1. HfZrTi2O8 [Pm], (001) plane strained biaxially by +1.6%: HSEsol calculated electronic band gap 4.7 eV
2. Cu5NiSn2 [Pmm2]: r²SCAN (remark: doubtful: it includes the strain energy of another functional's geometry) formation energy 0.0 eV/atom